When TlFeBO6N (space group R3) is calculated with r2SCAN+U+rVV10, the average volume per atom is 13.4 Å³ per atom. We ran B3LYP on Al17Au18AsS36 (space group P-3m1) and found that its average volume per atom is 20.5 Å³ per atom.